First-principles data

With ωB97M-V/SMD//B3LYP-D4, we obtain for NH3-mediated Ge–Si bond hydrolysis in GeH(SiH3)(OH)–SiH3 (SiGe cluster model) in water (3 further explicit waters, etchant at 1 mol/L, associative path) (remark: this method missed its lab check; the change with temperature is unreliable; ωB97M-V's barriers for Ge and SiGe are far above those from measured etch rates) a Gibbs energy barrier at 80 °C (largest rise from the reactants or any minimum reached first) of 135.5 kJ/mol and a log10 of the Eyring rate per bond in s⁻¹ (80 °C, 1 mol/L of etchant) of -7.2.

With LAK on r2SCAN geometries, we obtain for MgZnO2 (Pmc21) with 12.5% of the Zn sites occupied by Ce (2.6×10²¹ cm⁻³) (ordered alloy, periodic array of neutral dopants, at the undoped r2SCAN lattice, no spin-orbit coupling) (remark: not checked against measurements) a mean energy of the lowest majority-spin Ce f level in the conduction band (above the valence band edge) of 3.70 eV, a bottom of the lowest majority-spin Ce f level in the conduction band (above the valence band edge) of 3.66 eV, a top of the lowest majority-spin Ce f level in the conduction band (above the valence band edge) of 3.75 eV, a filling of the lowest majority-spin Ce f level in the conduction band of 100 % and a share on Ce of the lowest majority-spin Ce f level in the conduction band of 97 %.

Calculations on the band of the rock of CH3 bonded to Si (mixed with the antisymmetric Si-C stretch of CH3 bonded to Si; the 2nd highest in wavenumber of 3 such; 2 modes per cell) at the reacting site after the step O-H* + SiMe3(NMe2) → O-SiMe3* + HNMe2 on β-Si3N4(0001) with surface densities of 6.0 nm⁻² for OH and 6.0 nm⁻² for NH (1.5 nm² cell) with rev-vdW-DF2 (remark: not checked against measurements; the product may have lower forms) yield an infrared intensity (per cell, field normal to the surface) of 0.6 km/mol.

Calculations on Sn_In in cubic Al3InP4 (#215) (an ordered alloy) with r2SCAN yield a Bader charge of the Sn atom (defect charge +1) of 1.07 e.

With optB88-vdW//rev-vdW-DF2, we obtain for SiH3N(CH3)2_ad → N(CH3)2_ad + SiH3_ad on Mo-precovered Mo3Si(110) (Si-term., 17.7 Mo_ad/nm²) (1.35 nm² cell) (remark: the same calculation in rev-vdW-DF2 missed its lab check on clean surfaces' barriers; further bonds break past the saddle) an energy of the transition state relative to the gas-phase reactant of -3.19 eV and an energy of the transition state less that on the clean surface, both relative to the gas of -2.61 eV.

With r2SCAN+rVV10, we obtain for the reaction Si2Cl6 → SiCl3* + SiCl3* (dissociative adsorption; SiCl3 = trichlorosilyl) on bare Cu2O(111) (1.24 nm² cell) (remark: other bonds change too) a length of the new Si-O bond in the product of 1.58 Å and a length of the new Si-Cu bond in the product of 2.20 Å.

Calculations on F_i-V_Cu in monoclinic AlCu (#12) (vacancy on the 4i Cu site whose nearest neighbor is Al at 2.38 Å, cell with β = 125°) with LAK + defect scattering theory (remark: not checked against measurements) yield a residual resistivity in the dilute limit (averaged over directions) of 16.2 μΩ cm per at.%.

Calculations on Pd_Mg in periclase (MgO) (net spin 1 μB at charge +1 and 2 μB at charge 0) with HISS (remark: from an extrapolated curve; such barriers missed their lab check, and real ones can be far lower) yield a classical capture barrier from the configuration-coordinate curves (hole capture at charge 0) of 0.21 eV.

With DD-r2SCAN, we obtain for Mg on Si's site next to P on C's site in 4H-SiC (P63mc) (on the quasi-cubic site of C and the quasi-cubic site of Si, net spin 1 μB at charge 0 and 0 μB at charge -1) a transition level above valence band (0/-1) of 1.03 eV and a transition level below conduction band (0/-1) of 2.48 eV.

Calculations on the Si(CH3)3 + HCl abstraction channel of the gas-phase Cl + SiH(CH3)3 reaction with ωB97M-V//ωB97X-D3(BJ) yield a Eckart tunneling factor at the highest transition state (100 °C) of 1, a Eckart tunneling factor at the highest transition state (200 °C) of 1, a Eckart tunneling factor at the highest transition state (300 °C) of 1 and a Eckart tunneling factor at the highest transition state (400 °C) of 1.

With r2SCAN, we obtain for an O atom (bonded to 1 In and 2 Zn; 2.53 Å from the defect) at an O vacancy (charge +2; the missing O was bonded to 2 In and 2 Zn; nearest metals Zn at 2.3 Å, In at 2.3 Å, In at 2.3 Å, Zn at 2.8 Å and Zn at 3.2 Å) in amorphous 1:1:2 indium-gallium-zinc oxide (remark: such values missed their lab check; a learned potential made the glass) a quadrupole coupling C_Q of ¹⁷O of -3.92 MHz and a field-gradient asymmetry η of 0.40.

With r2SCAN on r2SCAN+rVV10 geometries, we obtain for the reaction Si-C + HCl → Si-Cl + H-C of one molecule with one Si-C bond in amorphous SiOCN (hydrogen content 11 at.%, cell composition Si40O40N18C10H14) (at one 1.98 Å bond picked for a low product, with the attacked Si bonded to 2 O, 1 N and 1 C, and the leaving C to 2 H and 2 Si at angles of 97°, 109° and 140° to the bond) (remark: the same calculation in r2SCAN+rVV10 missed its lab check on reaction energies; the glass is a bond-switching model) a reaction energy (from the free gas and the empty glass, negative if favourable) of -2.50 eV.